DFT results

Within HSE06, triclinic CoCu2O6Se [#2] is found to have a max abs(m) in Co atomic spheres of 2.57 Bohr magnetons and a max abs(m) in Cu atomic spheres of 0.74 Bohr magnetons.